First-principles data

SiH2Cl2 adsorbed on TiN(111), with a full layer of F in the places of the next N, coverage 1.08 per nm², intact / r2SCAN+rVV10 (remark: an idealized termination) / shortest nonbonded distance from adsorbate Cl to surface Ti: 4.08 Å / largest change in Si-Cl bond length on adsorption: 0.002 Å / largest change in Si-H bond length on adsorption: 0.000 Å